Q: What does r²SCAN give for an O atom (bonded to 1 In and 2 Zn; to 2 In and 2 Zn without the defect; 1.92 Å from the defect) at an O vacancy with one H 2.3 Å away (charge +1; as H on metal; the missing O was bonded to 1 In, 1 Ga and 1 Zn; the metals nearest to the vacant site are In at 2.1 Å, Zn at 2.4 Å, Ga at 3.3 Å, In at 3.5 Å and Zn at 3.7 Å) in a-InGaZnO4 at a low density of 5.24 g/cm³ (remark: such values missed their lab check; a learned potential made the glass; includes a lasting rearrangement of the glass; the sign means little, as η is near 1)?
A: The ¹⁷O quadrupole coupling constant (C_Q) is 5.59 MHz and the quadrupole asymmetry parameter η is 0.98.

Task: estimate the HSE06 on r2SCAN geometries result for an O atom (bonded to 3 Ga; 3.72 Å from the defect) at an O vacancy (charge +2; the missing O was bonded to 3 Ga; nearest metals Ga at 1.9 Å, Ga at 1.9 Å, Ga at 2.0 Å, Ga at 3.1 Å and Ga at 3.2 Å) in amorphous Ga2O3 (a-Ga2O3) (remark: such values missed their lab check; a learned potential made the glass).
Answer: ¹⁷O quadrupole coupling constant (C_Q) 4.31 MHz